Simulation summary

According to r2SCAN, a Co1 Fe2 Mn2(10-10) slab in R-3m has a work function of 4.01 eV.

At the r2SCAN level, a K8 O9 Pb2(001) slab in P1 (remark: may be polar) shows a surface energy of 0.50 J/m².

At the r2SCAN+U level, Cu1 Mg1 O2 in C2/m shows a calculated least direct gap of 2.42 eV.

According to r2SCAN+U, Mg1 O4 Sc2 in P-1 has a density of 3.81 g/cm³.

At the r2SCAN+rVV10 level, In2 Ni1 Te4 in P-3m1 shows a largest atomic moment of 1.17 μB, a magnetisation of 0.00 T and a lead of parallel spins over the best other order of -105 meV per magnetic atom.

According to r2SCAN+U+rVV10, Co2 Ni1 O6 Sn1 in Pc has a density of 6.88 g/cm³ and an energy above competing phases of 124 meV/atom.

At the r2SCAN+rVV10 level, Cr2 Cu3 F17 in C2/m shows a bulk modulus of 42 GPa.

According to r2SCAN, B2 Ba3 in P4/mbm has a density of 4.67 g/cm³, a cohesive energy of 3.46 eV/atom and a states at Fermi level of 0.55 per eV per atom.

According to r2SCAN, Sb4 Sr3 Y2 in P2_1/m has a formation energy of -1.25 eV per atom.

At the r2SCAN level, NaMn3CrSe5 in Ama2 shows a bulk modulus of 64 GPa.

According to r2SCAN+rVV10, LaAgMgSe3 in Pc has a volume of 25.0 Å³ per atom.

According to HSE06, ZnV3O4 in Pm-3m has a magnetic moment of 0.00 μB per atom.

According to r2SCAN, Cl1 F4 K1 Rb2 Se1 Zr1 in Imm2 has a formation energy of -2.95 eV per atom.

At the r2SCAN+rVV10 level, Au3 P2 Y1 in P-3m1 shows a density of 10.52 g/cm³, an energy above competing phases of 194 meV/atom, a cohesive energy of 4.29 eV/atom and a states at Fermi level of 0.12 per eV per atom.

According to r2SCAN, Be1 Fe14 Th3 in P-62m has a self-consistent anisotropy field in r2SCAN of 5.2 T, a self-consistent magnetic hardness κ in r2SCAN of 1.38, a self-consistent bound on the energy product in r2SCAN of 369 kJ/m³ and a magnetisation μ0M in r2SCAN of 1.36 T.

At the r2SCAN level, C3 Hf2 Mn4 Zn3 in C2/c shows a magnetic moment of 0.00 μB per atom.